SiCl2N(CH3)2* → N(CH3)2* + SiCl2* on Si-terminated C54-TiSi2(111) was studied in optB88-vdW//rev-vdW-DF2 (remark: the same calculation in rev-vdW-DF2 missed its lab check), where its intrinsic activation energy of the surface step, from the adsorbed reactant equals 0.69 eV.
isolated Pt atom on substrate-free 1T-SnS2 single layer with a cross-layer S vacancy pair on nearest-neighbour top and bottom sites (at the transition state for crossing the sheet) was studied in r2SCAN+rVV10, where its energy cost of deforming the sheet equals 2.87 eV.
The etch step (*Si)(*SiF)2SiF + H2O(g) → (*Si)(*SiF)SiF(OH) + *SiHF (H2O breaking the Si-Si chain bond) on slab of Si(110) whose top-layer atoms are each capped with one F (A_cell = 1.25 nm²) was studied in r2SCAN+rVV10 (remark: not checked against measurements), where its adsorption energy ΔE_ads of the unreacted species (more negative = more strongly bound) equals -0.43 eV and its energy of reaction (infinitely separated reactants to product) equals -0.24 eV.
Within B2GP-PLYP-D3(BJ)//ωB97X-D3(BJ), dissociative electron attachment to gas-phase PdOCl yielding O⁻ and PdCl (remark: not checked against measurements) is found to have a thermochemical threshold Eth(0 K) of 0.99 eV.
the gas-phase ion-pair formation e⁻ + SiCp → Si⁺ + Cp⁻ + e⁻ was studied in ωB97M-V//ωB97X-D3(BJ) (remark: not checked against measurements), where its thermochemical threshold Eth(0 K) equals 9.19 eV.
gaseous P(SiH3)3 (name: tris(silyl)phosphine) was studied in B2GP-PLYP-D3(BJ)//ωB97X-D3(BJ) (remark: not checked against measurements; the ion is at best metastable), where its EA_ad equals -0.19 eV and its vertical detachment energy of the anion equals 1.41 eV.
N2O adsorbed on bare Ru(0001) (coverage 0.99 per nm², intact) was studied in r2SCAN+rVV10 (remark: this method missed its lab check; at best metastable, as a reacted form is lower in r2SCAN+rVV10), where its ΔE_ads (negative means binding) equals -1.41 eV.
Within DFT-HSE06, Co_Zr in HZO in #65 (remark: this method missed its lab check on levels) is found to have a zero-phonon line for electron capture in charge state -1 of 3.43 eV, a relaxation energy for electron capture in charge state -1 of 1.14 eV, a mean phonon energy ħω for electron capture at q = -1 of 72 meV, a lower limit of the Huang-Rhys parameter for electron capture at q = -1 of 15.8, a classical ΔEb for nonradiative electron capture at charge -1 of 1.15 eV and a luminescence band maximum for radiative capture of an electron by the defect with charge -1 of 2.29 eV.
Si on N's site in h-BN in P63/mmc was studied in DFT-HSE06 (remark: not checked against measurements), where its emission FWHM at 300 K for electron capture in charge state 0 equals 0.61 eV.
Within r2SCAN+rVV10, tetragonal (P42/nmc) Hf0.5Zr0.5O2 with Ge on 6.25% of the cation sites (stress-free, one quasi-random Hf15Zr15Ge2O64 cell) (remark: not checked against measurements; the cell is held, and may deform if free) is found to have an ε∞ (mean) of 4.87.
solid Rh(C12H21Si)(C2H4)2 (C12H21Si has SMILES Cc1c(C)c([Si](C)(C)C)[c-](C)c1C) (molecular solid crystallizing in P-1, primitive cell containing 2 formula units) was studied in rev-vdW-DF2 (remark: this method missed its lab check on differences between like compounds; this functional's sublimation energies depend on the pseudopotentials), where its magnitude of the static lattice energy (vibrations neglected) equals 114.0 kJ/mol, its heat of sublimation at 298 K (approximated as static energy − 2RT) equals 109.1 kJ/mol, its negative of the intermolecular contribution to the lattice energy (−U_inter) equals 119.1 kJ/mol and its molecular relaxation energy (gas-phase minimum minus isolated molecule at its crystal geometry) equals -5.0 kJ/mol.
Within B2GP-PLYP-D3(BJ)//ωB97X-D3(BJ), the gas-phase ion-pair formation e⁻ + BCl2(NSi2H6) → BCl(NSi2H6)⁺ + Cl⁻ + e⁻ (remark: not checked against measurements) is found to have a thermochemical threshold Eth(0 K) of 7.67 eV.
Within ωB97M-V/SMD//B3LYP-D4, transition state 2 of the aqueous-phase In(OH)2(H2O)-OIn(OH)2(H2O) + NH3 reaction (In–O scission, cluster model of In2O3) (3 further explicit waters, etchant at 1 mol/L, a path on which the metal first binds the new group; at this point: In-O breaks) is found to have a Wiberg bond index of the In–O bond to the leaving group of 0.08, an IAO atomic charge at the In centre of 1.59 e and an IAO charge q(O) of the leaving atom of -0.92 e.
Within r2SCAN on r2SCAN+rVV10 geometries, a surface Si atom (bonded to 4 Ni and Si, and to Cl of the adsorbate; 0.1 Å above the adsorbate-free surface's top heavy atom) beside reacted SiH3Cl (split into SiH3 (on Ni and Si) and Cl (on Si)) on pristine NiSi(010) in the Pnma setting with b as the smallest lattice parameter (surface coverage 0.89 nm⁻²) (remark: the thin slab distorts; the surface is metastable, as it has a lower form; other products may be lower) is found to have a ground-state Bader charge of Si of 0.84 e and a Si Bader charge (core-hole state, incl. hole charge) of 0.06 e.
Within scalar-relativistic r2SCAN, a pair of neutral N and Sb atoms in vacuum (lowest-energy state found, ratio of the interatomic potential to the unscreened nuclear repulsion) (remark: not checked against measurements) is found to have a screening function at an interatomic distance of 1 Å of 0.0123, a screening function at an interatomic distance of 1.1 Å of 0.00825, a screening function at an interatomic distance of 1.2 Å of 0.00510, a screening function at an interatomic distance of 1.3 Å of 0.00279, a screening function at an interatomic distance of 1.4 Å of 0.00117 and a screening function at an interatomic distance of 1.5 Å of 9.01e-05.
the gas-phase dissociation GeH3(SiMe3) → GeH3 + SiMe3 was studied in ωB97M-V//ωB97X-D3(BJ) (remark: not checked against measurements), where its 0 K bond dissociation energy equals 3.27 eV.